DFT results

| crystal | space group | system | method | remark | result |
|---|---|---|---|---|---|
| Ir7Ga intermetallic | Fm-3m, No. 225 | neutral interstitial C atom (C_i), 32-atom cell | DFT-r2SCAN | - | max. displacement of host atoms 0.240 angstrom |
| FePd2Ni6 intermetallic | C2/m, No. 12 | (010) surface plane, 3.6 Å film | HSE03 | - | net magnetization 1.10 μB per atom |
| CoPt2Cu4 | Immm | (010) surface, 7.2 Å film | DFT-r2SCAN | - | net magnetization 0.34 μB per atom |
| hafnium germanide Hf2Ge | I4/mcm, No. 140 | Hf-site Au (Au_Hf), 1 in 16 | DFT-PBEsol | - | substitution energy E_sub 1.85 eV |
| Pd2Cu intermetallic | I4/mmm, No. 139 | (101) surface plane, 13.2 Å film | DFT-r2SCAN | - | mean NN distance 2.589 angstrom; film thickness t from the outermost nuclear positions 12.22 angstrom; minimum nearest-neighbour distance 2.546 angstrom |
| (100)-oriented Ca2CdSbBi surface | Cmc21, No. 36 | 4.7 Å film | DFT-PBEsol | - | calculated E_g (direct) 0.775 eV |
| Sn2Se3 | Pnma | (010) surface, 6.0 Å film | HSE03 | doubtful: the cells may differ in a second way, such as a distortion that only some of them made, so their differences needn't come from the stated change | ionization potential 6.10 eV |
| Pt2BiSb | P-6m2 | neutral Pt vacancy, 32-atom cell, from the pure elements | DFT-HSE06 | doubtful: it includes the strain energy of another functional's geometry | formation energy E_f 0.76 eV |
| RhPt8Pd2 intermetallic | C2/m, No. 12 | (001) surface plane, 11.9 Å film | r2SCAN+D3(BJ)-ATM | - | average DOS within approximately ±0.2 eV of the Fermi level 1.722 states/eV per atom |
| (10-10)-oriented InTi2N MAX phase surface | - | 13.2 Å film | DFT-r2SCAN | - | E_vac − E_F 3.64 eV |
| (001)-oriented RbSbS2 surface | P-1, No. 2 | 11.5 Å film | DFT-HSE06 | - | electron affinity (EA) 2.47 eV |
| CsO4Br | I41/amd | neutral Br vacancy, 24-atom cell | DFT-HSE06 | - | mean radial shift ⟨Δr⟩ of the defect's first neighbours (negative if inward) -0.472 angstrom; max. displacement of host atoms 0.899 angstrom |